Calculated properties

Al2PCl2Br (space group #10), shear strain of +3% between the [001] and [010] directions by HSEsol (remark: doubtful: the cell may not be fully relaxed) → theoretical energy band gap 2.7 eV
cubic yttrium oxide, 8 GPa by HSE06@PBE → theoretical energy band gap 6.0 eV; vs measured: Y2O3 (Ia-3) at ambient pressure: band gap = 5.6 eV (approximate)
Zn6Bi3BrCl2 (space group #157) by rVV10 → theoretical energy band gap 0.0 eV
Pt3Ni3Ge2Si (space group #6), -4.5% (001) biaxial strain by DFT (PBE) → theoretical energy band gap 0.0 eV